Calculations on F substituting for O (site 3 of 4) in PdCuP2O7 [C2] (1 in 21) with PBEsol (remark: not the ground state; doubtful) yield a substitution energy E_sub of -0.9 eV.
With BLYP, we obtain for the (001) surface plane of lacunar spinel V₄GeSe₈ (thickness t = 10.0 Å) an electronic DOS in a window of about ±0.2 eV centered on the Fermi energy of 0.336 states/eV per atom, a DOS spin polarization near EF of -39.57 % and a maximum local spin moment of 1.288 μ_B.
With HSE06, we obtain for SrSc₂O₄ (strontium scandate) [Cmcm, no. 63] a calculated band gap Eg of 4.4 eV.
With EAM (force field), we obtain for Fe₃Pt₅Co₂ [P2/m, no. 10] an elastic Debye temperature θD of 276.9 K.
Calculations on the (100) surface plane of Cu₂GeS₃ (copper germanium sulfide) [Imm2, no. 44] (thickness t = 9.4 Å) with PBEsol yield an ionization potential of 5.2 eV.
With PBEsol, we obtain for Cs₃KAc₄Cl₁₆ [R-3m, no. 166] a ΔHf of -2.3 eV/atom.
With HSE06, we obtain for the point defect Sb_Zn (site 1 of 4) in Cd₂Zn₄SeTe₅ [P1, no. 1] (on 1 of 8 sublattice sites) a calculated largest spacing between adjacent energy levels near the Fermi level of 0.724 eV and a calculated highest occupied to lowest unoccupied eigenvalue gap of 0.000 eV.
With r2SCAN, we obtain for WCo₃Al₂ [P4/mmm, no. 123] an electronic DOS in a window of about ±0.2 eV centered on the Fermi energy of 0.397 states/eV per atom.